Within r²SCAN+rVV10, a surface O atom (bonded to Si, and to Si of the adsorbate; 0.4 Å below the adsorbate-free surface's top heavy atom) beside the adsorbed product of the step O-H* + Si(nPr)Cl3 → O-SiCl3* + C3H8 on amorphous SiO₂ surface with OH at an areal density of 4.1 nm⁻² (areal coverage of 0.69 per square nanometer) (remark: one small patch, and a learned potential made the glass; the surface is metastable, as it has a lower form; the product may have lower forms) is found to have a bond length O-Si of 1.62 Å and a bond length O-Si (to the adsorbate) of 1.60 Å.